Computed values

an extra Rh atom in amorphous SiO2 with one OH group to six Si, charge 0, mean over cells by PBEsol on r2SCAN geometries (remark: not checked against measurements; the glass is a bond-switching model; a lower path may be missing) → barrier for 10 Å migration out of its deepest site 1.60 eV
an extra Ag atom in amorphous LaAlO3, charge +1, mean over cells by DFT (r2SCAN) (remark: not checked against measurements; a learned potential made the glass) → barrier for 10 Å migration out of its deepest site 1.98 eV
added Au atom in a-Si2N2O, net charge 0, mean of the cells by PBEsol on r2SCAN geometries (remark: not checked against measurements; a learned potential made the glass; charge or spin leaves the guest in some cells; a lower path may be missing) → barrier for 10 Å migration out of its deepest site 2.07 eV
an extra Co atom in amorphous SiO2 of ordinary density, built by bond switching, charge 0, mean over cells by r2SCAN+rVV10 on r2SCAN geometries (remark: not checked against measurements; the glass is a bond-switching model; an electronic state is unsure) → barrier for 10 Å migration out of its deepest site 1.29 eV
added Cd atom in a-Si3N4, net charge 0, mean of the cells by HSE06 on r2SCAN geometries (remark: not checked against measurements; a learned potential made the glass; the guest binds to a flaw of the glass in some cells; a lower path may be missing) → barrier for 10 Å migration out of its deepest site 4.98 eV
added Rh atom in a-Sc2O3, net charge +1, mean of the cells by DFT (r2SCAN) (remark: not checked against measurements; a learned potential made the glass; the glass settles at the lowest site, which raises the barrier) → barrier for 10 Å migration out of its deepest site 2.77 eV
an extra K atom in amorphous CaMgSi2O6, charge 0, mean over cells by PBEsol on r2SCAN geometries (remark: not checked against measurements; a learned potential made the glass; charge or spin leaves the guest in some cells; a lower path may be missing) → barrier for 10 Å migration out of its deepest site 1.93 eV
added In atom in a-Ga2O3, net charge +3, mean of the cells by DFT (r2SCAN) (remark: not checked against measurements; a learned potential made the glass) → barrier for 10 Å migration out of its deepest site 2.93 eV
excess Rh atom in BPSG with B:P:Si = 3:2:14, net charge +1, mean of the cells by r2SCAN+rVV10 on r2SCAN geometries (remark: not checked against measurements; the glass is a bond-switching model) → barrier for 10 Å migration out of its deepest site 1.50 eV
added Co atom in a-Ta2O5, net charge 0, mean of the cells by HSE06 on r2SCAN geometries (remark: not checked against measurements; a learned potential made the glass; charge or spin leaves the guest in some cells; an electronic state is unsure) → barrier for 10 Å migration out of its deepest site 0.93 eV
an extra Sc atom in organosilicate glass (SiCOH) with one methyl group to three Si, charge +1, mean over cells by PBEsol on r2SCAN geometries (remark: not checked against measurements; the glass is a bond-switching model; a saddle is unconfirmed; an electronic state is unsure) → barrier for 10 Å migration out of its deepest site 2.81 eV
added Rh atom in a-ZrO2, net charge 0, mean of the cells by DFT (r2SCAN) (remark: not checked against measurements; a learned potential made the glass) → barrier for 10 Å migration out of its deepest site 2.16 eV